With r2SCAN+U, we obtain for CoVAs2O6 (space group P4122) an E_f of -1.61 eV/atom. With PBE against the same mixture, we obtain for Li4ZnF6 (space group C2, #5) (compare: mixture) an E(compound) − E(competing-phase mixture) in DFT-PBE of 16 meV atom⁻¹. With r2SCAN, we obtain for NaEu2O3 (space group Immm, #71) a calculated density of 6.84 g cm⁻³, an E_compound − E_competing phases of -31 meV atom⁻¹, an E_coh of 5.15 eV/atom and a density of states at the Fermi level of 1.01 per eV per atom. With PBE, we obtain for Cs2ZrTe3 (space group Cmcm, #63) an atomic volume of 57.0 Å^3/atom.